Formula & Symmetry & Theory & Result \\
\hline
NaAg$_2$OsBr$_8$ & P2/m, no. 10 & r2SCAN+rVV10 & maximum spin moment within an atomic sphere 1.32 Bohr magnetons \\
Zr$_4$Co$_7$Ga$_6$ & Im$\bar{3}$m, no. 229 & DFT-r2SCAN & maximum spin moment within an atomic sphere 1.49 Bohr magnetons \\
HfVSi$_2$O$_7$ & C2, no. 5 & r2SCAN+U & maximum spin moment within an atomic sphere 2.27 Bohr magnetons \\
Sr$_3$CaCu$_4$O$_8$ & Pmmm, no. 47 & r2SCAN+U & maximum spin moment within an atomic sphere 0.56 Bohr magnetons \\
barium nickel tantalate & P$\bar{3}$m1, no. 164 & r2SCAN+U & maximum spin moment within an atomic sphere 1.74 Bohr magnetons \\
Fe4PtAl5 & P4/mmm & DFT-r2SCAN & maximum spin moment within an atomic sphere 2.21 Bohr magnetons \\
Cr$_4$RuIr$_3$ & I4/mmm, no. 139 & DFT-r2SCAN & maximum spin moment within an atomic sphere 2.63 Bohr magnetons; ΔE (lowest non-altermagnetic order minus lowest altermagnetic order) -39 meV per magnetic atom \\
FePaGe$_2$O$_8$ & I$\bar{4}$m2, no. 119 & r2SCAN+U & maximum spin moment within an atomic sphere 4.13 Bohr magnetons \\